Calculated properties

[r²SCAN] Mg3Zn2Se5 (I-4m2), +3% uniaxial strain along [110]: min. optical phonon freq. at Γ (imag. as negative) = 50.71 cm⁻¹, direction-averaged optical dielectric constant = 5.010, directionally averaged long-wavelength refractive index = 2.238
[PET-OMat-S (machine-learned potential)] ordered Sn0.5Ge0.5 (No. 187): min. optical phonon freq. at Γ (imag. as negative) = 32.35 cm⁻¹
[r²SCAN] YCo2Ge2 (No. 139), -1.5% biaxial strain in the (001) plane: min. optical phonon freq. at Γ (imag. as negative) = 147.2 cm⁻¹
[HSE] InBiO4 (No. 13): min. optical phonon freq. at Γ (imag. as negative) = 109.3 cm⁻¹